Task: estimate the GGA-PBEsol result for the (11-20) surface of Mn2IrN (space group P-6m2) (6.6 Å film) (remark: doubtful).
Answer: work function φ 4.40 eV

Task: estimate the OFR2 result for the (11-20) surface of SrNiAl2 (space group R-3m) (10.4 Å film).
Answer: work function φ 3.46 eV